DFT results

- potassium beryllium arsenide KBeAs (P4/nmm): HSE calculated E_gap 1.7 eV